Simulation summary

Within DFT (r2SCAN), Ca₃Cu₄Si₄ (Immm, no. 71) is found to have a magnetization M of 0.00 μB per atom.

Within r2SCAN+rVV10, LaIrIn4 (Cmcm) is found to have a magnetization M of 0.00 μB per atom.

Rb3TlBe2F8 (P-3m1) was studied in r2SCAN0, where its magnetization M equals 0.00 μB per atom.

Within hybrid DFT (HSE06), LiMgAlMo3O12 (R-3) is found to have a magnetization M of 0.00 μB per atom.

RbNbSe₃ (Cmc2₁, no. 36) was studied in r2SCAN+rVV10, where its magnetization M equals 0.00 μB per atom.

Within DFT (r2SCAN), Pt5Se4 (I4/m) is found to have a magnetization M of 0.00 μB per atom.

Zn(N₃)₂ (C2, no. 5) was studied in DFT (r2SCAN), where its magnetization M equals 0.00 μB per atom.

Tl₂IrF₆ (P3̄m1, no. 164) was studied in DFT (r2SCAN), where its magnetization M equals 0.00 μB per atom.

Ca₃Bi₂Ge₃O₁₂ (Ia3̄d, no. 230) was studied in DFT (r2SCAN), where its magnetization M equals 0.00 μB per atom.

Mn₅GeSi₂ (Amm2, no. 38) was studied in DFT (r2SCAN), where its magnetization M equals 1.79 μB per atom.

Within hybrid DFT (HSE06), La3YO6 (Ia-3) is found to have a magnetization M of 0.00 μB per atom.

Within r2SCAN+rVV10, TaRhSn (F4̄3m, no. 216) is found to have a magnetization M of 0.00 μB per atom.

Within DFT (PBEsol), Ca₂MgPd₂ (Immm, no. 71) is found to have a magnetization M of 0.00 μB per atom.

Within hybrid DFT (HSE06), CuAu-I GaAlAs₂ is found to have a magnetization M of 0.00 μB per atom.

BaNi₂F₆ (Pnma, no. 62) was studied in DFT (r2SCAN), where its magnetization M equals 0.00 μB per atom.

Within DFT (r2SCAN), NaCl-type InAs is found to have a magnetization M of 0.00 μB per atom.

Within DFT (r2SCAN), HfIn (R-3m) is found to have a magnetization M of 0.00 μB per atom.

Within PBE0, Cs₃Sn₂I₇ (I4/mmm, no. 139) is found to have a magnetization M of 0.00 μB per atom.

Within DFT (r2SCAN), Ti₄GaN₂ (Cmcm, no. 63) is found to have a magnetization M of 0.00 μB per atom.

Within r2SCANh, MgZn₄O₅ (Cmc2₁, no. 36) is found to have a magnetization M of 0.00 μB per atom.

CdSb4Te7 (P-3m1) was studied in HSE06+D3, where its magnetization M equals 0.00 μB per atom.

Within r2SCAN+rVV10, Y3Bi2Te (Immm) is found to have a magnetization M of 0.00 μB per atom.

Within DFT (r2SCAN), SrCu4As2 (R-3m) is found to have a magnetization M of 0.00 μB per atom.

Within r2SCAN+rVV10, CuGaGeS4 (I-4) is found to have a magnetization M of 0.00 μB per atom.

Within DFT (r2SCAN), Gd₂HfO₅ (Cmcm, no. 63) is found to have a magnetization M of 0.00 μB per atom.

Within r2SCAN+rVV10, RuAgSn4 (I422) is found to have a magnetization M of 0.00 μB per atom.

NdBi₃O₆ (R3, no. 146) was studied in r2SCANh (remark: 4f moments left out), where its magnetization M equals 0.00 μB per atom.

HfTi₃O₈ (P1̄, no. 2) was studied in DFT (r2SCAN), where its magnetization M equals 0.00 μB per atom.

Within DFT (r2SCAN), Hf₄ZrN₆ (Cmcm, no. 63) is found to have a magnetization M of 0.00 μB per atom.

NaNbO₃ (R3̄c, no. 167) was studied in B3LYP, where its magnetization M equals 0.00 μB per atom.

ilmenite MgTiO₃ was studied in r2SCAN+U, where its magnetization M equals 0.00 μB per atom.

TlTiSbO₆ (P312, no. 149) was studied in DFT (r2SCAN), where its magnetization M equals 0.00 μB per atom.